Crystal  Symmetry  Case  Theory  Energy of formation [eV]
Ge₂Si  P2₁  neutral interstitial Li atom, Si-rich environment, 24 atoms per supercell  PET-OMat-S (machine-learned potential)  0.1